Simulation summary

rev-vdW-DF2 gives the (11-20) InAlPAs surface [P3m1] (film 6.2 angstroms in thickness) a calculated band gap of 0.82 eV.